Simulation summary

Task: estimate the rev-vdW-DF2//r2SCAN+rVV10 result for the etch step (*N)3Si(NH2) + HCl(g) → (*N)3SiCl + NH3(g) (HCl replacing NH2) on amorphous Si<sub>3</sub>N<sub>4</sub> slab bearing 4.3 NH<sub>2</sub> and 4.3 NH per square nanometer of surface (Si center with Si-N distances of 1.73, 1.73, 1.79 and 1.79 Å before reaction, 1.73 Å bond cleaved, 1.16 nm² simulation cell) (remark: r2SCAN+rVV10 missed its lab check on barriers; a higher saddle may lie on the way; its edge-sharing tetrahedra may be unusually reactive; one patch of a glass that a learned potential made; one site of one small amorphous model; the saddle covers only a later part of the step; the surface is metastable, as it has a lower form).
Answer: transition-state energy relative to the separated reactants -0.17 eV

Q: What does rev-vdW-DF2//r2SCAN+rVV10 give for the etch step (*O)3SiF + HF(g) + NH3(g) → (*O)2SiF2 + *OH + NH3(g) (HF breaking the Si-O back bond, with NH3 as the proton's relay) on α-quartz SiO2(10-10) with 7.6 vicinal silanols per nm² (1.31 nm² cell) (remark: r2SCAN+rVV10 missed its lab check on barriers; a higher saddle may lie on the way; the reference surface relaxed to a lower form)?
A: The transition-state energy relative to the separated reactants is -0.16 eV and the reverse barrier from an intermediate is 0.09 eV.

Task: estimate the r2SCAN+rVV10 result for the reaction Si-N + HBr → Si-Br + H-N of one molecule with one Si-N bond in Si-rich hydrogenated amorphous silicon nitride (a-SiN:H, 13 at.% H, Si<sub>52</sub>N<sub>56</sub>H<sub>16</sub> supercell) (attack on Si with 3 N and 1 Si neighbours at one 1.78 Å bond chosen for a low-lying transition state, the departing N joined to 3 Si at 103° and 113° to the bond) (remark: barely checked against measurements; the glass is a bond-switching model; probably about 0.2 eV too low, to judge by coupled cluster on molecules; the attacked bond doesn't fully break).
Answer: TS energy (relative to the isolated molecule and bare glass) -0.30 eV

Task: estimate the rev-vdW-DF2 on r2SCAN+rVV10 geometries result for the reaction Si-O + HBr → Si-Br + H-O of one molecule with one Si-O bond in glassy HfSiO<sub>4</sub> (single site picked for low TS energy, d(Si–O) = 1.61 Å, attacked Si coordination 4 O, leaving O coordination 1 Si + 1 Hf, ∠Si–O–Hf = 109°) (remark: barely checked against measurements; a learned potential made the glass; other bonds change too; probably about 0.2 eV too low, to judge by coupled cluster on molecules; the search is unsure in glasses with a metal; the attacked bond doesn't fully break; a higher saddle may lie on the way).
Answer: TS energy (relative to the isolated molecule and bare glass) 0.44 eV

Q: What does HSE06-D3(BJ)//r2SCAN+rVV10 give for the ligand transfer Cl* + Hdmae → dmae* + HCl (dmae = 2-dimethylaminoethoxide), which hands dmae to a top Cu atom (originally bonded to 3 Cl) on CuCl(110) (in-plane supercell area: 1.60 nm2) (remark: r2SCAN+rVV10 missed its lab check on barriers; a bond has opened before the start, over an unknown barrier; a lower path may exist; the saddle may be that of another motion; the whole slab distorted, so it may not be the real surface)?
A: The transition-state energy relative to the separated reactants is 1.05 eV and the reverse reaction barrier with the products still adsorbed is -0.02 eV.

Q: What does rev-vdW-DF2 on r2SCAN+rVV10 geometries give for the reaction La-O + H2O → La-OH + H-O of one molecule with one La-O bond in amorphous La2O3 (at one 2.45 Å bond picked for a low transition state, with the attacked La bonded to 6 O, and the leaving O to 4 La at angles of 91°, 102° and 152° to the bond) (remark: barely checked against measurements; a learned potential made the glass; other bonds change too; probably about 0.2 eV too low, to judge by coupled cluster on molecules; the search is unsure in glasses with a metal; the attacked bond doesn't fully break)?
A: The TS energy (relative to the isolated molecule and bare glass) is -1.30 eV.

Q: What does PBE0-D3(BJ) on r2SCAN+rVV10 geometries give for the reaction Ge-Ge + H2S → Ge-SH + H-Ge of one molecule with one Ge-Ge bond in glassy GeSe (at one 2.5 Å bond picked for a low product and as typical, with the attacked Ge bonded to 3 Se and 1 Ge, and the leaving Ge to 4 Ge at angles of 82°, 107° and 112° to the bond) (remark: barely checked against measurements; a learned potential made the glass; probably about 0.2 eV too low, to judge by coupled cluster on molecules)?
A: The TS energy (relative to the isolated molecule and bare glass) is 1.63 eV and the energy barrier relative to the most stable pre-reaction complex at the bond is 0.82 eV.

Q: What does rev-vdW-DF2 on r2SCAN+rVV10 geometries give for the reaction Si-Si + H2S → Si-SH + H-Si of one molecule with one Si-Si bond in hydrogenated amorphous silicon carbide (SiC:H) with 42% H (modelled as Si40C44H60) (at one 2.47 Å bond picked as typical, with the attacked Si bonded to 3 C and 1 Si, and the leaving Si to 3 C and 1 Si at angles of 101°, 110° and 119° to the bond) (remark: barely checked against measurements; the glass is a bond-switching model; probably about 0.2 eV too low, to judge by coupled cluster on molecules)?
A: The TS energy (relative to the isolated molecule and bare glass) is 2.60 eV and the energy barrier relative to the most stable pre-reaction complex at the bond is 0.55 eV.